Relaxed structures from a DFT study of chd adsorbed on Mo(110) precovered with 2.3 acac per nm²

They can include metastable forms and reference structures, such as a clean host or a free molecule. Learned potentials proposed many of the starting structures, and made any amorphous part.

A slab (C26H36Mo100O8), relaxed in rev-vdW-DF2 with the first 50 atoms held:
170
Lattice="13.6343 0 0 -4.5448 12.8545 0 0 0 25" pbc="T T F"
Mo 0 0 6
Mo 2.727 0 6
Mo 5.454 0 6
Mo 8.181 0 6
Mo 10.907 0 6
Mo -0.909 2.571 6
Mo 1.818 2.571 6
Mo 4.545 2.571 6
Mo 7.272 2.571 6
Mo 9.998 2.571 6
Mo -1.818 5.142 6
Mo 0.909 5.142 6
Mo 3.636 5.142 6
Mo 6.363 5.142 6
Mo 9.089 5.142 6
Mo -2.727 7.713 6
Mo 0 7.713 6
Mo 2.727 7.713 6
Mo 5.454 7.713 6
Mo 8.181 7.713 6
Mo -3.636 10.284 6
Mo -0.909 10.284 6
Mo 1.818 10.284 6
Mo 4.545 10.284 6
Mo 7.272 10.284 6
Mo 0.909 1.286 8.226
Mo 3.636 1.286 8.226
Mo 6.363 1.286 8.226
Mo 9.089 1.286 8.226
Mo 11.816 1.286 8.226
Mo 0 3.856 8.226
Mo 2.727 3.856 8.226
Mo 5.454 3.856 8.226
Mo 8.181 3.856 8.226
Mo 10.907 3.856 8.226
Mo -0.909 6.427 8.226
Mo 1.818 6.427 8.226
Mo 4.545 6.427 8.226
Mo 7.272 6.427 8.226
Mo 9.999 6.427 8.226
Mo -1.818 8.998 8.226
Mo 0.909 8.998 8.226
Mo 3.636 8.998 8.226
Mo 6.363 8.998 8.226
Mo 9.089 8.998 8.226
Mo -2.727 11.569 8.226
Mo 0 11.569 8.226
Mo 2.727 11.569 8.226
Mo 5.454 11.569 8.226
Mo 8.181 11.569 8.226
Mo -0.893 2.571 10.431
Mo 1.85 2.603 10.419
Mo 4.562 2.578 10.418
Mo 0.886 5.143 10.414
Mo 6.361 5.137 10.418
Mo 9.068 5.133 10.441
Mo -0.009 7.714 10.382
Mo 5.442 7.691 10.438
Mo 8.18 7.727 10.45
Mo -0.901 10.312 10.44
Mo 4.539 10.273 10.404
Mo 0.021 0.002 10.492
Mo 2.719 0.001 10.495
Mo 5.446 0.017 10.464
Mo 10.917 0.003 10.467
Mo 7.268 2.55 10.45
Mo 9.995 2.564 10.456
Mo 11.789 5.149 10.484
Mo 3.625 5.156 10.483
Mo 2.716 7.726 10.485
Mo 10.898 7.708 10.481
Mo 1.826 10.295 10.478
Mo 7.278 10.283 10.47
Mo 9.986 10.293 10.487
Mo 3.632 12.835 10.45
Mo 3.608 1.312 12.642
Mo 6.421 1.259 12.595
Mo 11.809 1.337 12.624
Mo 8.158 3.793 12.626
Mo 0.071 3.868 12.571
Mo 2.739 3.882 12.561
Mo 10.993 3.894 12.584
Mo 9.876 6.415 12.646
Mo 4.596 6.474 12.633
Mo -1.828 8.937 12.647
Mo 0.814 9.021 12.634
Mo 3.712 9.026 12.631
Mo 6.38 9.075 12.597
Mo -0.031 11.535 12.647
Mo 2.616 11.549 12.636
Mo 5.443 11.604 12.609
Mo 9.126 1.296 12.654
Mo 0.886 1.424 12.653
Mo 5.453 3.865 12.666
Mo 7.211 6.35 12.662
Mo -0.834 6.42 12.674
Mo 1.767 6.48 12.695
Mo 9.048 8.891 12.667
Mo -2.69 11.544 12.717
Mo 8.23 11.689 12.752
O 7.711 9.924 14.095
O 10.841 5.347 14.18
O 3.93 7.632 14.261
O 9.554 7.739 14.339
O 2.86 10.097 14.252
O -1.213 11.868 14.329
O 10.371 1.285 14.361
H 9.015 3.516 14.36
O -3.92 12.094 14.352
C 6.402 10.39 14.516
C 6.513 11.867 14.49
C 6.742 3.169 14.562
C 2.7 7.051 14.642
C -1.699 7.499 14.643
C 1.59 8.01 14.633
C -2.881 8.378 14.649
C 5.393 12.818 14.605
C 3.442 0.386 14.669
C 0.803 0.6 14.703
C 2.176 1.116 14.693
C 5.913 5.491 14.675
C -1.657 6.02 14.676
C 1.653 9.486 14.658
H 6.525 2.107 14.817
C 5.625 4.072 14.826
C 7.295 5.961 14.85
H 7.481 12.244 14.875
H 5.135 6.166 15.03
C 8.111 3.605 15.097
H 2.246 2.065 15.234
H 7.374 7.002 15.197
H 0.765 7.659 15.254
H -0.909 7.919 15.269
H 4.761 3.742 15.408
H 5.401 0.329 15.597
H 8.144 0.619 15.604
H 12.499 1.09 15.629
H -0.838 4.275 15.641
H 5.958 8.557 15.582
C 8.127 5.01 15.687
H 3.423 5.278 15.691
C 5.89 9.645 15.726
H 9.738 9.971 15.694
C 4.401 12.732 15.74
C 4.371 0.641 15.831
H 8.472 2.851 15.818
H 9.162 5.364 15.777
C -3.013 9.33 15.818
H 1.041 11.232 15.753
H 3.927 11.743 15.778
C -0.059 1.08 15.851
C -1.088 5.321 15.882
C 2.797 6.162 15.865
H 4.832 9.878 15.898
H -2.136 9.989 15.893
C 1.07 10.147 15.88
H 4.388 1.713 16.075
H 0.219 2.111 16.112
H 1.798 5.798 16.137
H 0.047 9.802 16.079
H -0.183 5.824 16.246
H 6.479 9.924 16.618
H 4.034 0.092 16.731
H 9.448 0.074 16.706
H 0.115 0.443 16.739
H 7.698 4.958 16.71
H -1.831 5.32 16.703
H 3.21 6.724 16.726
H 10.517 8.756 16.759
H 1.696 9.912 16.764

A slab (C26H36Mo100O8), relaxed in rev-vdW-DF2 with the first 50 atoms held:
170
Lattice="13.6343 0 0 -4.5448 12.8545 0 0 0 25" pbc="T T F"
Mo 0 0 6
Mo 2.727 0 6
Mo 5.454 0 6
Mo 8.181 0 6
Mo 10.907 0 6
Mo -0.909 2.571 6
Mo 1.818 2.571 6
Mo 4.545 2.571 6
Mo 7.272 2.571 6
Mo 9.998 2.571 6
Mo -1.818 5.142 6
Mo 0.909 5.142 6
Mo 3.636 5.142 6
Mo 6.363 5.142 6
Mo 9.089 5.142 6
Mo -2.727 7.713 6
Mo 0 7.713 6
Mo 2.727 7.713 6
Mo 5.454 7.713 6
Mo 8.181 7.713 6
Mo -3.636 10.284 6
Mo -0.909 10.284 6
Mo 1.818 10.284 6
Mo 4.545 10.284 6
Mo 7.272 10.284 6
Mo 0.909 1.286 8.226
Mo 3.636 1.286 8.226
Mo 6.363 1.286 8.226
Mo 9.089 1.286 8.226
Mo 11.816 1.286 8.226
Mo 0 3.856 8.226
Mo 2.727 3.856 8.226
Mo 5.454 3.856 8.226
Mo 8.181 3.856 8.226
Mo 10.907 3.856 8.226
Mo -0.909 6.427 8.226
Mo 1.818 6.427 8.226
Mo 4.545 6.427 8.226
Mo 7.272 6.427 8.226
Mo 9.999 6.427 8.226
Mo -1.818 8.998 8.226
Mo 0.909 8.998 8.226
Mo 3.636 8.998 8.226
Mo 6.363 8.998 8.226
Mo 9.089 8.998 8.226
Mo -2.727 11.569 8.226
Mo 0 11.569 8.226
Mo 2.727 11.569 8.226
Mo 5.454 11.569 8.226
Mo 8.181 11.569 8.226
Mo 13.62 0.02 10.427
Mo 7.28 2.583 10.424
Mo -1.822 5.155 10.412
Mo 2.722 7.709 10.399
Mo -0.936 10.273 10.449
Mo 1.821 10.292 10.434
Mo -1.843 12.826 10.424
Mo 3.626 12.842 10.429
Mo 5.428 0.004 10.457
Mo 10.918 0.007 10.488
Mo 1.811 2.571 10.452
Mo 4.543 2.571 10.469
Mo 9.974 2.587 10.492
Mo 12.682 2.575 10.456
Mo 0.911 5.133 10.482
Mo 3.623 5.125 10.453
Mo 9.092 5.144 10.492
Mo 6.375 5.152 10.472
Mo -0.008 7.726 10.468
Mo 5.458 7.726 10.496
Mo 8.183 7.723 10.454
Mo 10.896 7.708 10.464
Mo 4.569 10.287 10.45
Mo 7.275 10.293 10.458
Mo 9.987 10.283 10.488
Mo 0.822 1.294 12.537
Mo 2.699 11.566 12.519
Mo 9.003 1.238 12.606
Mo 6.367 1.336 12.624
Mo 11.758 1.363 12.649
Mo 0.015 3.949 12.63
Mo 5.525 3.851 12.607
Mo 10.981 3.971 12.649
Mo -0.935 6.482 12.648
Mo 1.859 6.468 12.645
Mo 4.52 6.492 12.634
Mo 9.903 6.485 12.649
Mo 0.947 9.017 12.575
Mo 6.403 8.951 12.63
Mo 9.141 9.035 12.617
Mo 5.37 11.546 12.608
Mo -2.762 11.608 12.598
Mo -0.035 11.67 12.619
Mo 3.593 1.309 12.669
Mo 2.782 3.819 12.697
Mo 7.321 6.472 12.657
Mo 3.521 8.991 12.664
Mo -1.772 9.063 12.709
Mo 8.103 3.865 12.785
Mo 8.135 11.604 12.805
O 1.494 12.484 14.039
O 1.386 4.797 14.087
O 5.186 9.918 14.077
O 10.813 2.565 14.25
O 4.162 3.834 14.307
O 10.464 5.281 14.326
O 6.556 7.518 14.323
O -0.369 9.091 14.319
C 0.302 6.8 14.428
C 4.872 1.577 14.468
C 9.401 2.517 14.48
C 0.117 5.334 14.53
C -4.04 12.644 14.477
C 4.773 0.1 14.571
H 9.025 0.314 14.612
H 0.984 0.808 14.605
C 3.764 2.527 14.648
C -0.778 7.78 14.639
H 5.887 2.002 14.731
C 5.315 6.941 14.688
H 1.324 7.163 14.738
C 4.114 9.289 14.733
H -2.357 11.216 14.718
C 8.149 12.769 14.732
C 4.182 7.849 14.785
C 8.173 10.338 14.829
C 9.264 5.032 14.928
C 7.401 11.567 14.908
H 12.278 0.894 15.01
C 8.763 3.722 15.009
H 7.587 9.435 15.045
C 9.033 1.253 15.243
H 6.356 11.598 15.224
C -3.277 11.581 15.268
H 3.351 7.427 15.358
H 10.034 9.447 15.439
H 8.946 7.085 15.542
H 3.237 11.121 15.453
H -0.339 3.533 15.624
H 6.08 5.111 15.565
C 9.478 10.377 15.618
H 8.037 1.326 15.698
H 7.917 3.573 15.684
H 2.097 3.245 15.809
C -0.392 4.624 15.764
C 5.418 5.95 15.824
C 3.444 10.098 15.804
H -0.157 11.172 15.765
C 2.905 2.507 15.89
H -1.444 4.873 15.944
C 8.871 6.065 15.946
C -1.528 7.727 15.948
C -0.036 12.26 15.889
H 9.801 1.067 16.017
H 4.43 5.527 16.044
H -2.159 6.836 16.015
H 2.454 1.519 16.055
H -2.161 8.612 16.068
H 2.482 9.64 16.076
H -2.849 12.03 16.18
H 7.857 5.906 16.315
H -0.93 12.664 16.375
H 0.822 12.444 16.563
H 0.207 4.901 16.652
H 5.797 6.457 16.733
H 4.076 10.153 16.711
H 9.231 10.401 16.699
H 3.518 2.755 16.777
H 9.566 5.975 16.802
H -0.808 7.713 16.788

A slab (C26H36Mo100O8), relaxed in rev-vdW-DF2 with the first 50 atoms held:
170
Lattice="13.6343 0 0 -4.5448 12.8545 0 0 0 25" pbc="T T F"
Mo 0 0 6
Mo 2.727 0 6
Mo 5.454 0 6
Mo 8.181 0 6
Mo 10.907 0 6
Mo -0.909 2.571 6
Mo 1.818 2.571 6
Mo 4.545 2.571 6
Mo 7.272 2.571 6
Mo 9.998 2.571 6
Mo -1.818 5.142 6
Mo 0.909 5.142 6
Mo 3.636 5.142 6
Mo 6.363 5.142 6
Mo 9.089 5.142 6
Mo -2.727 7.713 6
Mo 0 7.713 6
Mo 2.727 7.713 6
Mo 5.454 7.713 6
Mo 8.181 7.713 6
Mo -3.636 10.284 6
Mo -0.909 10.284 6
Mo 1.818 10.284 6
Mo 4.545 10.284 6
Mo 7.272 10.284 6
Mo 0.909 1.286 8.226
Mo 3.636 1.286 8.226
Mo 6.363 1.286 8.226
Mo 9.089 1.286 8.226
Mo 11.816 1.286 8.226
Mo 0 3.856 8.226
Mo 2.727 3.856 8.226
Mo 5.454 3.856 8.226
Mo 8.181 3.856 8.226
Mo 10.907 3.856 8.226
Mo -0.909 6.427 8.226
Mo 1.818 6.427 8.226
Mo 4.545 6.427 8.226
Mo 7.272 6.427 8.226
Mo 9.999 6.427 8.226
Mo -1.818 8.998 8.226
Mo 0.909 8.998 8.226
Mo 3.636 8.998 8.226
Mo 6.363 8.998 8.226
Mo 9.089 8.998 8.226
Mo -2.727 11.569 8.226
Mo 0 11.569 8.226
Mo 2.727 11.569 8.226
Mo 5.454 11.569 8.226
Mo 8.181 11.569 8.226
Mo -0.893 2.57 10.432
Mo 1.85 2.603 10.419
Mo 4.562 2.578 10.418
Mo 0.886 5.143 10.414
Mo 6.361 5.137 10.419
Mo 9.068 5.132 10.441
Mo -0.009 7.714 10.383
Mo 5.441 7.691 10.438
Mo 8.179 7.727 10.45
Mo -0.902 10.312 10.44
Mo 4.539 10.273 10.404
Mo 0.021 0.002 10.492
Mo 2.719 0.001 10.495
Mo 5.446 0.017 10.464
Mo 10.917 0.002 10.466
Mo 7.268 2.55 10.451
Mo 9.995 2.564 10.455
Mo 11.789 5.149 10.484
Mo 3.625 5.156 10.483
Mo 2.716 7.726 10.486
Mo 10.898 7.708 10.482
Mo 1.826 10.294 10.479
Mo 7.277 10.283 10.47
Mo 9.986 10.292 10.487
Mo 3.632 12.835 10.45
Mo 3.607 1.312 12.642
Mo 6.42 1.259 12.595
Mo 11.809 1.337 12.624
Mo 8.157 3.793 12.626
Mo 0.07 3.866 12.571
Mo 2.738 3.881 12.561
Mo 10.992 3.893 12.584
Mo 9.876 6.416 12.645
Mo 4.596 6.474 12.635
Mo -1.827 8.936 12.648
Mo 0.813 9.021 12.636
Mo 3.711 9.025 12.631
Mo 6.38 9.074 12.596
Mo -0.031 11.535 12.646
Mo 2.616 11.549 12.637
Mo 5.442 11.604 12.608
Mo 9.126 1.296 12.653
Mo 0.886 1.423 12.655
Mo 5.452 3.864 12.665
Mo 7.211 6.349 12.661
Mo -0.834 6.418 12.674
Mo 1.767 6.479 12.694
Mo 9.047 8.891 12.666
Mo -2.69 11.543 12.717
Mo 8.23 11.689 12.753
O 7.711 9.922 14.094
O 10.84 5.346 14.179
O 3.931 7.634 14.261
O 9.558 7.74 14.336
O 2.86 10.097 14.253
O -1.212 11.87 14.328
O 10.37 1.284 14.361
H 9.014 3.509 14.36
O -3.92 12.093 14.352
C 6.401 10.39 14.516
C 6.513 11.866 14.49
C 6.74 3.169 14.562
C 2.703 7.052 14.641
C -1.697 7.494 14.647
C 1.59 8.009 14.63
C 5.393 12.817 14.606
C 3.441 0.388 14.668
C 0.803 0.599 14.704
C 2.174 1.117 14.692
C 5.916 5.493 14.675
C -1.657 6.016 14.676
C -2.876 8.377 14.65
C 1.653 9.486 14.657
H 6.521 2.107 14.817
C 5.625 4.075 14.826
C 7.301 5.959 14.847
H 7.481 12.243 14.872
H 5.141 6.17 15.035
C 8.11 3.602 15.096
H 2.244 2.067 15.233
H 7.382 7 15.193
H 0.766 7.657 15.251
H -0.907 7.912 15.274
H 4.76 3.747 15.408
H 5.4 0.331 15.597
H 8.138 0.61 15.6
H 12.499 1.097 15.627
H -0.839 4.266 15.633
H 5.967 8.556 15.584
C 8.13 5.006 15.685
H 3.429 5.284 15.694
C 5.891 9.643 15.725
H 9.745 9.97 15.696
C 4.401 12.731 15.741
C 4.371 0.644 15.831
H 8.467 2.847 15.819
H 9.167 5.357 15.774
C -3.009 9.327 15.821
H 1.032 11.231 15.75
H 3.936 11.739 15.785
C -0.06 1.075 15.854
C -1.09 5.31 15.88
C 2.798 6.164 15.865
H 4.831 9.871 15.895
H -2.13 9.983 15.899
C 1.068 10.146 15.88
H 4.389 1.716 16.074
H 0.226 2.1 16.129
H 1.8 5.793 16.131
H 0.047 9.796 16.08
H -0.188 5.812 16.25
H 6.478 9.927 16.619
H 4.033 0.096 16.73
H 9.447 0.083 16.705
H 0.105 0.424 16.734
H 7.701 4.958 16.709
H -1.837 5.304 16.698
H 3.203 6.728 16.727
H 10.519 8.752 16.761
H 1.696 9.917 16.762

A slab (C26H36Mo100O8), relaxed in rev-vdW-DF2 with the first 50 atoms held:
170
Lattice="13.6343 0 0 -4.5448 12.8545 0 0 0 25" pbc="T T F"
Mo 0 0 6
Mo 2.727 0 6
Mo 5.454 0 6
Mo 8.181 0 6
Mo 10.907 0 6
Mo -0.909 2.571 6
Mo 1.818 2.571 6
Mo 4.545 2.571 6
Mo 7.272 2.571 6
Mo 9.998 2.571 6
Mo -1.818 5.142 6
Mo 0.909 5.142 6
Mo 3.636 5.142 6
Mo 6.363 5.142 6
Mo 9.089 5.142 6
Mo -2.727 7.713 6
Mo 0 7.713 6
Mo 2.727 7.713 6
Mo 5.454 7.713 6
Mo 8.181 7.713 6
Mo -3.636 10.284 6
Mo -0.909 10.284 6
Mo 1.818 10.284 6
Mo 4.545 10.284 6
Mo 7.272 10.284 6
Mo 0.909 1.286 8.226
Mo 3.636 1.286 8.226
Mo 6.363 1.286 8.226
Mo 9.089 1.286 8.226
Mo 11.816 1.286 8.226
Mo 0 3.856 8.226
Mo 2.727 3.856 8.226
Mo 5.454 3.856 8.226
Mo 8.181 3.856 8.226
Mo 10.907 3.856 8.226
Mo -0.909 6.427 8.226
Mo 1.818 6.427 8.226
Mo 4.545 6.427 8.226
Mo 7.272 6.427 8.226
Mo 9.999 6.427 8.226
Mo -1.818 8.998 8.226
Mo 0.909 8.998 8.226
Mo 3.636 8.998 8.226
Mo 6.363 8.998 8.226
Mo 9.089 8.998 8.226
Mo -2.727 11.569 8.226
Mo 0 11.569 8.226
Mo 2.727 11.569 8.226
Mo 5.454 11.569 8.226
Mo 8.181 11.569 8.226
Mo 13.624 0.013 10.432
Mo 7.263 2.589 10.421
Mo 12.683 2.563 10.446
Mo 3.631 5.122 10.445
Mo 11.812 5.143 10.405
Mo 2.727 7.712 10.403
Mo 1.828 10.302 10.427
Mo 4.572 10.292 10.444
Mo -1.839 12.825 10.427
Mo 3.628 12.848 10.426
Mo 5.428 0.011 10.459
Mo 1.813 2.572 10.471
Mo 4.524 2.583 10.493
Mo 9.978 2.583 10.479
Mo 0.909 5.122 10.466
Mo 9.094 5.139 10.497
Mo 6.375 5.155 10.473
Mo -0.013 7.729 10.45
Mo 5.465 7.731 10.494
Mo 8.19 7.719 10.457
Mo 10.906 7.701 10.476
Mo -0.928 10.267 10.451
Mo 7.282 10.291 10.462
Mo 9.996 10.274 10.493
Mo 6.379 12.85 10.481
Mo 0.821 1.262 12.532
Mo 1.871 6.488 12.52
Mo 2.715 11.59 12.522
Mo 6.371 1.348 12.625
Mo 9.038 1.279 12.574
Mo 11.731 1.321 12.649
Mo -0.012 3.897 12.629
Mo 5.491 3.862 12.634
Mo -0.874 6.434 12.639
Mo 4.534 6.488 12.627
Mo 7.329 6.473 12.65
Mo 0.952 9.032 12.575
Mo 6.412 8.961 12.634
Mo 9.159 9.022 12.625
Mo -2.73 11.591 12.599
Mo 5.371 11.577 12.612
Mo -0.027 11.666 12.621
Mo 3.585 1.324 12.686
Mo 10.961 3.916 12.658
Mo 9.919 6.463 12.651
Mo -1.729 9.04 12.702
Mo 3.538 9.019 12.656
Mo 2.734 3.914 12.792
Mo 8.073 3.851 12.793
Mo 8.153 11.578 12.813
O 1.515 12.497 14.027
O 5.196 9.936 14.078
O 10.735 2.486 14.239
O 1.176 4.294 14.319
O 10.433 5.227 14.318
O 6.543 7.517 14.31
O -0.271 8.923 14.326
O 4.143 3.814 14.364
C 0.388 6.585 14.438
C 4.875 1.565 14.477
C 9.331 2.43 14.546
C -4.017 12.633 14.482
C 4.795 0.088 14.574
H 0.993 0.802 14.609
C 0.11 5.145 14.634
H 1.464 6.903 14.61
H 5.887 1.998 14.737
C 3.759 2.498 14.689
C 5.301 6.95 14.69
C -0.643 7.612 14.677
C 4.12 9.308 14.728
H -2.295 11.246 14.707
C 4.178 7.869 14.778
C 8.258 10.287 14.824
C 8.174 12.723 14.758
C 9.232 4.982 14.922
C 7.461 11.502 14.931
H 12.278 0.835 15.04
C 8.718 3.68 15.014
H 7.686 9.376 15.044
H 9.335 0.299 15.09
H 3.337 7.454 15.34
H 6.421 11.502 15.261
C -3.225 11.58 15.26
H 10.154 9.435 15.43
H 3.251 11.144 15.443
C 9.052 1.277 15.515
H 8.914 7.045 15.515
H 6.052 5.122 15.583
C 9.568 10.349 15.609
H -0.784 3.503 15.693
H 7.864 3.56 15.687
H -0.089 11.137 15.747
H 7.985 1.228 15.772
C -0.628 4.583 15.83
C 5.399 5.97 15.834
C 3.442 10.118 15.793
H 2.102 3.142 15.913
C 8.843 6.029 15.93
H -2.314 6.937 15.913
C 0.016 12.225 15.887
C 2.938 2.434 15.955
H -1.607 5.043 15.971
C -1.461 7.62 15.951
H 2.529 1.427 16.113
H 4.408 5.556 16.059
H -1.842 8.635 16.115
H 2.473 9.666 16.05
H -2.806 12.038 16.173
H 7.831 5.873 16.307
H 9.645 1.437 16.436
H -0.874 12.604 16.398
H 0.884 12.409 16.548
H -0.02 4.739 16.742
H 5.782 6.481 16.738
H 4.063 10.164 16.708
H 9.321 10.363 16.689
H 3.574 2.684 16.825
H 9.542 5.947 16.783
H -0.835 7.352 16.821
